Calculated properties

Crystal & System & Theory & Remark & ΔE(upright or heaped − flat-lying) [eV] \\
\hline
Ag_n (n = 4) on O-precovered Mo(110) (½ ML O in threefold hollows, 2×1 periodicity) & non-reacted adsorption configuration & r2SCAN+rVV10 & this method missed its lab check; a larger cell may hold a lower, longer shape & 0.09 \\
4-atom Bi nanocluster on the CH₃-capped Si(111) surface, one CH₃ per top Si atom & non-reacted adsorption configuration & DFT (PBEsol) & the same calculation in r2SCAN+rVV10 missed its lab check & -1.87 \\
In_n cluster (n = 2) on a clean wurtzite ZnO(10-10) slab & non-reacted adsorption configuration & r2SCAN+rVV10 & this method missed its lab check; the heaped form may be barely stable, or a saddle & 1.28 \\
a 2-atom Fe cluster on β-Si3N4(10-10) with 4.5 NH2 and 4.5 NH per nm² & unreacted with the surface & r2SCAN+rVV10 & this method missed its lab check; may include a change of the surface itself; an atom lies within the surface; the flat form isn't level & 0.04 \\
2-atom cobalt cluster supported on α-cristobalite SiO₂(101) with Si-H groups at a coverage of 4.9 nm⁻² & non-reacted adsorption configuration & HSE06+D3(BJ)//r2SCAN+rVV10 & the same calculation in r2SCAN+rVV10 missed its lab check; rests on an intact structure that is metastable against reacting with the surface; the flat form may be barely stable, or a saddle & 0.16 \\
a 2-atom Al cluster on bare RuO2(110) & unreacted with the surface & DFT (PBEsol) & the same calculation in r2SCAN+rVV10 missed its lab check; rests on an intact structure that is metastable against reacting with the surface; the slab's magnetism may be an artefact; the heaped form may be barely stable, or a saddle & 3.65 \\
a 4-atom Nb cluster on bare RuAl(110) & unreacted with the surface & RPBE & the same calculation in r2SCAN+rVV10 missed its lab check & 1.76 \\
3-atom zinc cluster supported on monolayer SnS₂ in the 1T phase & non-reacted adsorption configuration & DFT (PBEsol) & the same calculation in r2SCAN+rVV10 missed its lab check; the flat form isn't level & 0.00 \\
Al_5 on bare CoSi₂(111) terminated by a Si-Co-Si trilayer & non-reacted adsorption configuration & RPBE & the same calculation in r2SCAN+rVV10 missed its lab check; the flat form isn't level & 0.95 \\